Experiment gives MnO2 (P42/mnm) a formation enthalpy of -520.3 kJ/mol (pyrolusite, 298 K). Calculations on rutile manganese dioxide with DFT (r2SCAN) (remark: not the ground state; doubtful: it includes the strain energy of another functional's geometry) yield a ΔEf of -2.02 eV atom⁻¹.
Calculations on Ti₅CoSb₂ (I4/mcm, #140) (+1.5% (100) biaxial strain) with DFT-PBE yield a c-axis lattice parameter of 5.143 Å, a calculated density of 6.341 g/cm³, an avg. NN distance rNN of 2.620 Å, a shortest bond length from Co to its first coordination sphere of 2.571 Å, a longest center-to-vertex distance in the Co coordination polyhedron of 2.576 Å and an out-of-plane strain ε⊥ for the (100) orientation of -1.069 %.